First-principles data

excess hole in strained MgO (ε = +1.1%, +1.1%); PBEsol+U; self-trapping energy 0.352 eV; hopping barrier 0.405 eV; optical depth 1.97 eV
h⁺ in Al2O3 (corundum) at +1% and 0% strain; PBEsol+U; self-trapping energy 0.641 eV; hopping barrier 0.513 eV; optical depth 2.64 eV
a hole in rutile SnO2; PBEsol with a tuned U; self-trapping energy 0.148 eV; hopping barrier 0.394 eV; optical depth 1.52 eV
h⁺ in In2O3 (corundum) at 0% and −3% strain; PBEsol+U; self-trapping energy 0.802 eV; hopping barrier 0.415 eV; optical depth 2.11 eV